First-principles data

Q: What does r²SCAN on HSE06 geometries give for a W dopant on a Hf site in HfO2 (hafnia) [Pca2_1, no. 29] (charge -2, spin 1, about C1 symmetry, nucleus: Hf with 8 O at 2.03 to 2.76 Å, 3.7 Å from the atom with the most spin) (remark: hardly checked against measurements for such a metal; this charge is never the stable one; the electron may be partly the host's own; the isotropic part lacks core polarization)?
A: The isotropic hyperfine coupling constant of ¹⁷⁷Hf is 7.59 MHz and the axial part (A∥ − A_iso)/2 of the ¹⁷⁷Hf hyperfine tensor is 0.23 MHz.

Task: estimate the PBEsol on HSE06 geometries result for P on Si's site next to a vacancy of Si in HfSiO4 [I41/amd] (charge 0, spin 1/2, about C1 symmetry, nucleus: Hf with 8 O at 1.96 to 2.41 Å, 3.18 Å from the atom with the most spin) (remark: the isotropic part lacks core polarization).
Answer: isotropic hyperfine coupling constant of ¹⁷⁷Hf -5.55 MHz and axial part (A∥ − A_iso)/2 of the ¹⁷⁷Hf hyperfine tensor -0.23 MHz

Q: What does r²SCAN on HSE06 geometries give for the Sc–Ta complex (Sc_Hf–Ta_Hf) in ordered Hf0.5Zr0.5O2 [Pc, no. 7] (polar orthorhombic phase, Hf and Zr in alternate (001) planes, charge -1, spin 1/2, about C1 symmetry, nucleus: Hf with 7 O at 2.04 to 2.27 Å, 3.79 Å from the atom with the most spin) (remark: hardly checked against measurements for such a metal; the isotropic part lacks core polarization)?
A: The isotropic hyperfine coupling constant of ¹⁷⁷Hf is 2.04 MHz and the axial part (A∥ − A_iso)/2 of the ¹⁷⁷Hf hyperfine tensor is 0.37 MHz.

Task: estimate the DD-PBE0 on HSE06 geometries result for Hf on Al's site next to interstitial O in α-Al2O3 [R-3c] (charge 0, spin 1/2, about C1 symmetry, nucleus: Hf with 7 O at 2.00 to 2.21 Å, part of the defect, 3.8 Å from the atom with the most spin) (remark: this charge is never the stable one; the isotropic part lacks core polarization).
Answer: isotropic hyperfine coupling constant of ¹⁷⁷Hf 23.3 MHz and axial part (A∥ − A_iso)/2 of the ¹⁷⁷Hf hyperfine tensor 3.98 MHz